| Compound | Symmetry | Method | Real dielectric function ε_1(633 nm) | Imaginary part of the dielectric constant at a wavelength of 633 nm |
|---|---|---|---|---|
| ScPd4Ga2Al | R-3m | DFT-r2SCAN | -1.8 | 12 |
| MgPd5P | P4/mmm | DFT-r2SCAN | -4.7 | 26 |
| Sc2YS4 | #63 | DFT-r2SCAN | 3.8 | 0.99 |
| WNb3Ta2 | #65 | DFT-r2SCAN | -0.28 | 18 |
| Bi4GaLa2 | #115 | r2SCAN+rVV10 | 3.3 | 22 |
| In6Mg6Ca | #71 | DFT-r2SCAN | -23 | 29 |
| V4CP2N | #164 | DFT-r2SCAN | 2.2 | 22 |
| 1T-TaS2 | P-3m1 | r2SCAN+rVV10 | -0.97 | 8.1 |
| Sc3RhC4 | Immm | DFT-r2SCAN | 9.7 | 17 |
| Sr2Mg3Zn4Al | P-4m2 | DFT-r2SCAN | -10 | 12 |
| Mn2Fe3Ga3 | Pmmm | DFT-r2SCAN | -0.66 | 20 |
| W5SiB2 | I4/mcm | DFT-r2SCAN | -13 | 19 |
| GaPtNiMg | #119 | DFT-r2SCAN | -5.6 | 15 |
| CeP | #225 | r2SCAN+rVV10 | 12 | 8.1 |
| BiY6S4 | #63 | DFT-r2SCAN | -4.7 | 8.4 |
| Ca2Mg4Zn | R-3m | DFT-r2SCAN | -18 | 12 |